Computed values

| formula | case | theory | remark | activation energy from the adsorbed state [eV] | transition-state energy relative to the separated reactants [eV] | activation energy of the reverse reaction starting from the adsorbed products [eV] |
|---|---|---|---|---|---|---|
| α-cristobalite SiO2(101) with 4.9 single silanols per nm² | reaction O-Ga(NMe2)2* + H → O-Ga(NMe2)(NMeCH2)* + H2 (hydrogen abstraction by a radical; following O-H* + Ga(NMe2)3 → O-Ga(NMe2)2* + HNMe2; the grafted Ga is bonded to one O and one OH of the surface), 1.63 nm² cell | r2SCAN+rVV10 | not checked against measurements | 0.02 | -0.06 | 0.54 |